adlayer of tmeda on Al-terminated NiAl(100), 1.49 nm² cell, tmeda: tetramethylethylenediamine | rev-vdW-DF2 (remark: at best metastable in rev-vdW-DF2; a forced packing, past saturation) | electron work function at a surface coverage of 3.3 nm⁻²: 1.65 eV | average QTAIM (Bader) charge per adsorbate at 3.3 nm⁻²: -0.20 e
decomposition of RuCl4* to RuCl3* + Cl* on Ru/Si-terminated RuSi(110) in the CsCl structure type, preloaded with 12.3 H/nm², 0.97 nm² cell | harmonic transition-state theory on r²SCAN+rVV10//rev-vdW-DF2 (remark: the same calculation in rev-vdW-DF2 missed its lab check on clean surfaces' barriers; the surface itself rearranges; the layer rearranges into a higher form than its reference, and a lower one may exist; the saddle has no imaginary mode on a rigid slab; may be too fast, as any rise to the separated fragments isn't counted; may be bound too weakly, as this method favours another spin) | base-10 logarithm of the forward reaction rate constant in s⁻¹ at 200 °C: 10.9 | base-10 logarithm of the forward reaction rate constant in s⁻¹ at 300 °C: 11.3 | base-10 logarithm of the forward reaction rate constant in s⁻¹ at 400 °C: 11.5
Dy2O3 in Ia-3, interstitial Ni, with the pure elements as reservoirs | rev-vdW-DF2 with HSE06 band edges (remark: a lower state may be missing; the guest's 4f shell is frozen; not checked against measurements) | midgap formation energy: 2.54 eV | preferred defect charge q with the electron chemical potential at mid-gap: 1 e
gaseous TaCl4(hfac)⁻, doublet, anion of: tetrachloro(hexafluoroacetylacetonato)tantalum | ωB97X-D3(BJ) | max. Hirshfeld spin on any one Cl atom: 0.02 | spin population on the hfacac ligand (Hirshfeld): 0.84
amorphous 2:2:1 indium-gallium-zinc oxide, O atom (neighbours Ga at 1.86 Å (which has 4 O), Zn at 1.95 Å (4 O), Zn at 1.97 Å (4 O)), defect-free, quenched sample 5, 1 eV broadening, energy scale calibrated to ZnO's measured peak | r²SCAN with a full core hole (remark: not checked against measurements; a learned potential made the glass) | absolute height of the 1st of 2 peaks in the oxygen K-edge absorption spectrum: 1.02 Mb | O K-edge XAS intensity at the top of peak 2 of 2 (as a cross section): 0.90 Mb
gas-phase abstraction MoH2(EtCp)2 + CH3 → MoH2(cyclo[C(CH2CH2)CHCHCHCH])(EtCp) + CH4 | transition-state theory with Eckart tunneling on PBE0-D3(BJ)//ωB97X-D3(BJ) (remark: not checked against measurements) | log10 of the high-pressure-limit rate constant (cm³ molecule⁻¹ s⁻¹) at 100 °C: -18.6 | log10 of the high-pressure-limit rate constant (cm³ molecule⁻¹ s⁻¹) at 200 °C: -17.7 | log10 of the high-pressure-limit rate constant (cm³ molecule⁻¹ s⁻¹) at 300 °C: -17.0 | log10 of the high-pressure-limit rate constant (cm³ molecule⁻¹ s⁻¹) at 400 °C: -16.4
polar orthorhombic (Pca21) HfO2 with Ti on 6.25% of the cation sites, (001) film at +2% biaxial strain, one quasi-random Hf30Ti2O64 cell, uniform polarization reversal with the polar and spacer layers swapping roles | DFT (r2SCAN) (remark: the same calculation in r2SCAN+rVV10 missed its lab check; probably an upper bound; real films switch at far lower fields) | forward-switching intrinsic Ec, from the steepest gradient of the energy–polarization path: 32.1 MV/cm | intrinsic coercive field from the maximum slope of the switching path, backward: 27.0 MV/cm
hexagonal La2O3(0001) hydroxylated to 10.0 OH groups/nm², C atom (bonded to H and 2 C; one of 3 alike) of intact adsorbed pyridine, coverage 0.83 per nm² | HSE06 ΔSCF on r²SCAN+rVV10 geometries (remark: its lab check passed, but had no case like this; one of several forms of this termination; the surface is metastable, as it has a lower form; a little less sure, as it converged slowly) | C 1s core ionization energy (relative to the vacuum level of the surface with no adsorbate, calibrated using one experimental peak): 289.92 eV
cubic gallium monoarsenide, Co interstitial, charge +1, 2 unpaired electrons | DFT (r2SCAN) | Co self-force constant (same in all directions): 2.8 eV/Å²
a-InGaZnO4 obtained at a quenching rate of 270 K ps⁻¹, O atom (bonded to 1 In, 1 Ga and 1 Zn; 3.48 Å from the defect) at an O vacancy with one H 4.0 Å away (charge -1; as H on metal; the missing O was bonded to 2 In and 1 Ga; the metals nearest to the vacant site are Zn at 1.7 Å, In at 2.0 Å, In at 2.5 Å, Zn at 3.0 Å and Ga at 3.5 Å) | DFT (r2SCAN) (remark: such values missed their lab check; a learned potential made the glass; it may ionize in a larger cell; metals trap two of the electrons, and in HSE06 such forms are almost never as stable as charge +1; the sign means little, as η is near 1) | NQCC C_Q for ¹⁷O: 3.80 MHz | η (EFG): 0.92
monoclinic HfO2 in P21/c, Al on Hf's site next to W on Hf's site, charge +1 | DFT (r2SCAN) | partial charge q from Bader analysis of one O atom 2.9 Å away from the defect center, the higher in signed value of 2 types there: -1.32 e | O QTAIM charge (single atom, 3.1 Å from the defect centre, lower-valued of 2 site types there): -1.38 e | partial charge q from Bader analysis of one O atom 3.1 Å away from the defect center, the higher in signed value of 2 types there: -1.20 e | Hf Bader charge (one atom, 3.1 Å from the defect center): 2.66 e | O Bader charge (one atom, 3.2 Å from the defect center): -1.29 e | O QTAIM charge (single atom, 3.7 Å from the defect centre, lower-valued of 2 site types there): -1.41 e
amorphous Zr2Al2O7 with one added Rh atom, Fermi level at mid-gap | r²SCAN+rVV10 on r²SCAN geometries (remark: not checked against measurements; a learned potential made the glass) | energetically favoured charge state: 1 e
rutile tin(IV) oxide, Pd substituting for Sn, charge +1, spin 1/2, about C2v symmetry, nucleus: O with 1 Pd at 1.95 Å and 2 Sn at 2.10 Å, 3.9 Å from the atom with the most spin | hybrid DFT (HSE06) | ¹⁷O A-tensor eigenvalue of smallest magnitude: 5.76 MHz | ¹⁷O A-tensor eigenvalue of intermediate magnitude: 11.8 MHz | ¹⁷O principal hyperfine coupling constant (largest in magnitude): -18.8 MHz | core contribution to the ¹⁷O Fermi contact term: 5.20 MHz
β-phase ZrF4(100) with a single added ZrF4 unit, ligand transfer F* + SOCl2 → Cl* + SOFCl, which hands Cl to the added Zr atom (originally bonded to 6 F), 1.54 nm² cell | rev-vdW-DF2//r²SCAN+rVV10 (remark: not checked against measurements) | pre-reaction adsorption energy, negative for a bound state: -0.69 eV | ΔEr from isolated reactants to desorbed products: 0.32 eV | reaction energy to the adsorbed products, referenced to the separated reactants, excluding desorption: 0.01 eV | desorption energy of the gaseous reaction product: 0.31 eV
ordered AlSb0.75As0.25 in P-43m, Ta interstitial, an ordered alloy | DD-RSH-CAM (remark: a lower state may be missing; this method missed its lab check on levels) | free-to-bound emission linewidth at 300 K (hole capture in charge state +1): 0.19 eV
Rh interstitial in hydrogenated amorphous silicon (a-Si:H, 10 at.% H), Fermi level at mid-gap | DD-PBE0 on r²SCAN geometries (remark: not checked against measurements; a learned potential made the glass; no lower charge was tried) | energetically favoured charge state: -1 e
clean α-Al2O3(0001) slab, C atom (bonded to 3 F and C; one of 2 alike) of intact adsorbed hexafluoroacetylacetone (enol), coverage 0.73 per nm² | HSE06 ΔSCF on r²SCAN+rVV10 geometries (remark: not checked against measurements; at best metastable, as a reacted form is lower; a bond of the surface opens; less sure, as electrons probably drifted into a level that the hole pulls down) | C 1s core-level shift relative to C bonded to 3 F and C in gas-phase Hhfac, averaged over 2 such atoms: -0.89 eV
an N vacancy with added O near the interface of SiO2 on Si3N4, 1.8 Å into the amorphous Si3N4 from interface 1 | hybrid DFT (HSE06) (remark: one site in one model; a metastable level; this method missed its lab check) | Et − Ev (+1/0), a-Si3N4: 2.58 eV | Et − Ev (0/-1), a-Si3N4: 2.36 eV
amorphous 1:4:1 indium-gallium-zinc oxide, O atom (bonded to 1 Ga and 2 Zn; 3.79 Å from the defect) at interstitial H (charge -1; as a hydroxyl; nearest metals Zn at 2.4 Å, Ga at 2.5 Å, In at 2.6 Å, Zn at 2.7 Å and Zn at 2.7 Å) | HSE06 on r²SCAN geometries (remark: such values missed their lab check; a learned potential made the glass; it may ionize in a larger cell; metals trap two of the electrons, and in HSE06 such forms are almost never as stable as charge +1) | NQCC C_Q for ¹⁷O: 4.88 MHz
diamond-cubic germanium in Fd-3m, substitutional Al adjacent to the O interstitial, in its lowest form at each charge | DD-r²SCAN | relaxation volume at charge -1, Fermi level at the top of the valence band: 15.8 Å³ | Ω_rel for q = -1 with EF at the conduction-band minimum: 8.0 Å³ | min. slope of formation energy vs. (001) biaxial tensile strain across orientational variants of the defect, q = -1, EF = VBM: -97 meV/% | biaxial strain coefficient of the defect formation energy ((001) plane, tensile positive), highest value over all orientations, charge state -1, Fermi energy at the valence-band edge: -94 meV/% | lowest slope of formation energy vs. tensile strain among defect orientations, uniaxial stress along [110], charge -1, Fermi level at the valence band maximum: -82 meV/% | upper limit over orientations of the formation energy vs. tensile strain slope, uniaxial stress along [110], charge -1, Fermi energy at the valence band edge: -12 meV/%
the reaction chd* → cyclo[CH2CHCHCHCHCH]* + H* on Rh(111) precovered with 1.3 hfac per nm², 1.57 nm² cell, chd: 1,3-cyclohexadiene, hfac: hexafluoroacetylacetonate | rev-vdW-DF2 | length of the breaking C-H bond in the transition state: 1.47 Å | modulus of the imaginary harmonic frequency of the transition structure on a rigid slab: 833 cm-1 | net adsorbate charge at the transition state from Bader analysis: 0.09 e | ZPVE correction to the forward barrier height: -0.11 eV
beta-gallium sesquioxide, Ca substituting for Ga adjacent to Mg substituting for Ga, in its lowest form at each charge | hybrid DFT (HSE06) (remark: the pair may not be bound; not checked against measurements) | relaxation volume at charge -2, Fermi level at the top of the valence band: 16.7 Å³ | Ω_rel for q = -2 with EF at the conduction-band minimum: 1.9 Å³ | dE_f/dε_∥ ((001) biaxial strain, tension positive, charge state -2, EF = E_VBM): -301 meV/% | linear coefficient of E_f(ε) for uniaxial stress in the [100] direction, ε > 0 in tension, charge state -2, εF at the VBM: -69 meV/%
transition state of the gas-phase oxidative addition Rh(EtCp) + CH3CH2I → Rh(C2H5)(EtCp)I, triplet path | ωB97X-D3(BJ) | magnitude of the imaginary vibrational frequency: 227 cm-1 | length of the additional Rh-H bond between the two reactants: 1.95 Å | Rh–H Mayer BO (additional inter-reactant bond): 0.14 | sum of Hirshfeld charges on the atoms of the first reactant: -0.07 e | total spin population on the atoms of the first reactant: 1.67
interstitial Sn atom in Si-rich hydrogenated amorphous silicon nitride (a-SiN:H) containing 13 at.% H, charge +1, Fermi level at mid-gap, mean over cells' lowest sites | DD-PBE0 on r²SCAN geometries (remark: not checked against measurements; the glass is a bond-switching model) | solution energy relative to a free tin atom: -0.44 eV
a-GeO2, reaction Ge-O + CH3OH → Ge-OCH3 + H-O of one molecule with one Ge-O bond, at one 1.75 Å bond picked for a low transition state, with the attacked Ge bonded to 4 O, and the leaving O to 2 Ge at an angle of 113° to the bond | r²SCAN+rVV10 (remark: a learned potential made the glass) | calculated Γ-point band gap of the cell before the molecule is introduced: 3.80 eV | calculated supercell band gap at Γ with the unreacted molecule nearby: 3.62 eV
substitutional OH2 on the S site in a freestanding 2H-MoS2 monolayer | r²SCAN+rVV10 | favored charge state with the Fermi energy at the gap centre: 0.00 e
IrSi (iridium monosilicide) in Pnma, Cd substituting for Si | DFT (r2SCAN) | Bader charge on Cd: 0.46 e | magnetic moment on the Cd atom: 0 Bohr magnetons | V_rel: 7.8 Å³ | minimum Cd-Ir distance: 2.66 Å | minimum Cd-Si distance: 2.76 Å
amorphous ternary oxide containing gallium and zinc in a mole ratio of 2 to 1, O atom (of a hydroxyl; neighbours Zn at 2.03 Å (which has 4 O), Ga at 2.09 Å (5 O), Zn at 2.09 Å (4 O); H at 0.973 Å; 0.97 Å from the defect) at interstitial H (charge +1; as a hydroxyl; nearest metals Ga at 2.3 Å, Zn at 2.5 Å, Zn at 2.5 Å, Ga at 2.9 Å and Ga at 3.1 Å), 1 eV broadening, energy scale calibrated to ZnO's measured peak | LAK with a full core hole on r²SCAN geometries (remark: not checked against measurements; a learned potential made the glass) | absolute height of the 1st of 3 peaks in the oxygen K-edge absorption spectrum: 1.68 Mb | O K-edge XAS intensity at the top of peak 2 of 3 (as a cross section): 0.98 Mb | σ_abs at the 3rd of 3 O K-edge peaks: 0.52 Mb
Cd-doped wurtzite ZnO with Cd on 25% of cation sites, (0001) film at 0% biaxial strain, one quasi-random Zn36Cd12O48 cell | r²SCAN+rVV10 (remark: not checked against measurements) | static dielectric constant perpendicular to c at fixed strain: 9.69 | ε33^S (static): 10.57
bare Ag(111) surface, ordered monolayer of the amine C12H27N (R-NH2 → RNH2*, R = dodecyl) | optB88-vdW on rev-vdW-DF2 geometries (remark: this kind of calculation missed its lab check; at one density or more, not every molecule is bonded to the surface) | packing density with the lowest energy per molecule among 3.97, 4.63 and 5.56: 5.56 molecules/nm²
interstitial H atom in the vicinity of the a-Y2O3/a-SiO2 interface, 5.6 Å into the amorphous Y2O3 from interface 2, bonded to 1 O + 1 Y at charge +1, bonded to 4 Y at charge -2 | hybrid DFT (HSE06) (remark: one site in one model; its depth differs with its charge) | net spin moment, q = -1: 0.00 Bohr magnetons | distance from the H atom to its nearest bonded neighbor, Y, in the -1 charge state: 2.243 Å | q_IAO(H), charge state -1: -0.34 e
clean Ir(111) surface, C atom (in C2H6Al; bonded to 3 H and Al) of the adsorbed product of the step AlHMe2 → AlMe2* + H*, coverage 0.98 per nm² | r²SCAN on r²SCAN+rVV10 geometries (remark: the product may have lower forms) | Bader charge on C in the ground state: -0.77 e | C Bader charge (core-hole state, incl. hole charge): -1.34 e | change in adsorbate Bader electron population from the ground state to the core-hole state (overestimates electron transfer): 0.49